First-principles data

ordered CuGa$_{0.5}$Al$_{0.5}$Se$_2$(001) surface (I$\bar{4}$2m), outermost layer half a plane of Cu, subsurface 2 Se by r²SCAN => mean of the two principal surface stresses (tension positive) 0.0 N/m
RhIr5B4 (C2/m), (20-1) surface, ending in half a plane of Rh over IrB by r²SCAN => mean of the two principal surface stresses (tension positive) 3.4 N/m
Tl$_3$BiCl$_6$(110) surface (P4$_2$/m), outermost layer half a plane of Tl, subsurface Cl by r2SCAN+rVV10 => mean of the two principal surface stresses (tension positive) 0.1 N/m
Nd5Ga3 (I4/mcm), (001) surface, ending in half a plane of Ga over 2 Nd by r²SCAN => mean of the two principal surface stresses (tension positive) 0.2 N/m
Sn3Se4 (R-3m), (01-111) surface, ending in Se over Sn by r2SCAN+rVV10 => mean of the two principal surface stresses (tension positive) 0.5 N/m
FeSiB(11$\bar{1}$) surface (C2/m), outermost layer Si, subsurface B by r²SCAN => mean of the two principal surface stresses (tension positive) -0.7 N/m
RbMnF$_4$·H$_2$O(10$\bar{1}$) surface (C2/c), outermost layer H, subsurface HO by r2SCAN+U => mean of the two principal surface stresses (tension positive) 0.2 N/m
TiMoCu (P4/nmm), (101) surface, ending in MoCu over Ti by r²SCAN => mean of the two principal surface stresses (tension positive) 2.4 N/m
La$_4$B$_2$CI$_5$(100) surface (C2/m), outermost layer 2 I, subsurface LaI$_2$ by r2SCAN+rVV10 => mean of the two principal surface stresses (tension positive) 0.0 N/m
Ta$_6$S(010) surface (P$\bar{1}$), outermost layer Ta, subsurface Ta and S by r²SCAN => mean of the two principal surface stresses (tension positive) 2.0 N/m
As$_2$TeSe$_2$(201) surface (C2/m), outermost layer Se, subsurface Se and AsTe by r2SCAN+rVV10 => mean of the two principal surface stresses (tension positive) 0.1 N/m
Bi4InS7 (Cm), (010) surface, ending in Bi4InS7 over Bi4InS7 by r2SCAN+rVV10 => mean of the two principal surface stresses (tension positive) 0.8 N/m